First-principles data

According to HSE12s, a (100) film of MgY4In3 (about 10 Å thick ({110} on the underlying cubic axes), with Pb for the outermost In) has a work function of 3.70 eV.
At the TM level, a neutral Vac(C) center (site 1 of 3) in Hf₄NbC₅ (C2/m) (supercell size: 30 atoms) shows a N(E) within ~0.4 eV of E_F of 0.225 states/eV per atom.
At the LDA level, the (0 1 0) surface of HgZnSeTe (Pmn2₁) (8.7 Å slab) shows an ionization potential of 5.10 eV.
At the r2SCAN level, an Ag(Ru) center in Ti₃MoRu₂ (P4/mmm) (1 out of 8) shows an a of 3.097 angstrom, a c of 9.397 angstrom, a mean distance between the dopant and its 8 nearest neighbours of 2.747 angstrom and a relative change in volume per atom of 1.268 %.
At the TM level, MgAl₂Se₄ (I-42m) shows an average electron effective mass of 0.21 m_e.
According to MS-PBEl, an As(Ge) center (site 4 of 9) in SnGe₉Si₂ (Cm) (1 out of 27) (remark: doubtful: it includes the strain energy of another functional's geometry) has an energy of substitution of 0.55 eV.
At the r2SCAN level, Ba₃O (Cmme) shows an a of 6.394 angstrom, a unit cell dimension b of 20.84 angstrom, a c of 6.670 angstrom, a mass density of 3.198 g/cm^3, an average distance from each atom to its closest neighbor of 3.013 angstrom and a minimum interatomic distance of 2.489 angstrom.
According to PBEsol, the (010) surface of EuCl2 (Pnma) (4.4 Å film) has a magnetization M of 2.33 μ_B/atom.
At the PBEsol level, Na₁₀Pd₅S₉O (P1) (dopants far apart) (remark: doubtful: the reference from which the result counts may be unsound) shows a pair interaction energy (negative = attractive) of -0.095 eV.
At the HSE06 level, a neutral Vac(In) center (next to 1 In, 2 S and 1 Se) in a sheet of In₂SeS (supercell size: 32 atoms) shows a calculated max. energy gap near E_F of 2.079 eV, a calculated energy of the lowest unoccupied state relative to the highest occupied state of 0.035 eV, a total magnetic moment per cell of 1 Bohr magnetons and a largest atomic spin magnetic moment of 0.133 Bohr magnetons.
At the r2SCAN+rVV10 level, a neutral S interstitial in Mo5S6Se4 (Cm) (30-atom cell, from the pure elements) shows a formation energy E_f of 3.31 eV.
According to r2SCAN, a neutral Ta(Mo) center (site 3 of 3) in TaWMo₆ (P4/mmm) (32-atom supercell, elemental reference states) has a formation energy E_f of -0.22 eV.